Compound; Space group; System; Theory; CBM depth below vacuum [eV]
MgAc2O4(100) slab; #139; slab thickness = 5.9 Å; hybrid DFT (HSE06); 1.71
PdP2S6; #5; two-dimensional structure, 2-layer-thick film; rVV10; 5.67
HgHI; #1; two-dimensional structure, 2-layer-thick film; PBEsol+D3; 4.35
Rb2LiAlF6; P-3m1; (11-20) surface, 11.7 Å film; sX-LDA; 1.54
RbCaCl3; P4/mbm; (101) surface, 6.5 Å film; HSE12; 1.12
cubic Cs2NaAlF6(110) slab; #225; slab thickness = 12.1 Å; BEEF-vdW; 2.44
Pb5CdS6; P-3m1; (10-10) surface, 7.1 Å film; hybrid DFT (HSE06); 3.88
LiSnS2(10-10) slab; #166; slab thickness = 8.7 Å; DFT-PBEsol; 4.56
CaAg2ZnF8(010) slab; #12; slab thickness = 6.9 Å; DFT (LDA); 7.98
At2Br; #5; two-dimensional structure, 2-layer-thick film; rVV10; 5.20
BeZn2Te3; -; slab cut parallel to the (100) plane, thickness ≈ 8 Å, indexed as {110} in the underlying cubic cell; HISS; 3.00
Ba2SbSnP(100) slab; #11; slab thickness = 14.7 Å; TM; 2.56
CaY2Se4(110) slab; #74; slab thickness = 14.5 Å; hybrid DFT (HSE06); 3.39
Mo2RuTe4(010) slab; #2; slab thickness = 13.9 Å; DFT-PBEsol; 4.37
RaBe2P2; I4/mmm; (100) surface, 11.3 Å film; HISS; 3.18
Zn4SSe3; P3m1; (11-20) surface, 3.9 Å film; HISS; 2.82
PbGe2Br6; #12; two-dimensional structure, 1 ML; r2SCAN+rVV10; 4.12
AgBi3O4Br2; Amm2; (110) surface, 7.8 Å film; hybrid DFT (HSE06); 3.03
GeO2; Pnma; (100) surface, 4.8 Å film; hybrid DFT (HSE06); 3.97
Rb3HCl2; -; slab cut parallel to the (11-20) plane, parent-cubic {110} orientation, thickness of about 9 Å, with replacement of the outermost rubidium by thallium; DFT-PBEsol; 1.34
Cd2HgSSe2(010) slab; #36; slab thickness = 11.0 Å; DFT-PBEsol; 4.71
Cs2AgIrCl6(110) slab; #225; slab thickness = 7.1 Å; DFT-PBEsol; 4.84
CeH2P2O6; P-3m1; sheet, 3 layers; HSE06+D3; 4.39
TiSn4S5Se5; -; two-dimensional structure; DFT (LDA); 5.87